DFT results

r2SCAN+U predicts that FeRb₃O₃ (space group C2/m) has a formation energy of -1.6 eV per atom.
PBEsol predicts that MgSc₂ (space group Cmcm) has a formation energy of 0.0 eV per atom.